PBE run on orthorhombic ordered Ge0.5Si0.5O2(010) surface in No. 65, 9.2-Å-thick slab finished: ionization potential = 7.48 eV
HSE06@PBE run on rhombohedral K4HgP2(11-20) surface in No. 166, 8.4-Å-thick slab finished: ionization potential = 3.15 eV
PBE run on orthorhombic KNaTe(001) surface in No. 62, 4.7-Å-thick slab finished: ionization potential = 3.18 eV
PBE run on orthorhombic CsTlP2S6(100) surface in No. 44, 7.1-Å-thick slab finished: ionization potential = 5.45 eV
revPBE run on monoclinic ordered Ga0.4Al0.6P0.8As0.2(010) surface in No. 8, 3.9-Å-thick slab finished: ionization potential = 5.59 eV
vdW-DF2 run on hexagonal CsNiCl3(11-20) surface in No. 194, 7.1-Å-thick slab finished: ionization potential = 5.46 eV
HSE06@PBE run on trigonal ordered In0.25Al0.75P(11-20) surface in No. 156, 9.9-Å-thick slab finished: ionization potential = 5.95 eV
PBEsol+SOC run on zinc-blende MgTe(110) surface, 4.6-Å-thick slab finished: ionization potential = 5.86 eV
HSE06@PBE run on monoclinic RbGeCl3(100) surface in No. 11, 10.9-Å-thick slab finished: ionization potential = 6.54 eV
PBE0@PBE run on NaBiSSe in Pmn21, (100) surface, 8.4 Å film finished: ionization potential = 5.43 eV
r2SCAN run on rhombohedral Sc2OSeTe(11-20) surface in No. 160, 3.7-Å-thick slab finished: ionization potential = 5.83 eV
r2SCAN run on diamond cubic Si(001) surface in No. 227, film thickness: 6.8 Å, termination: H finished: ionization potential = 5.47 eV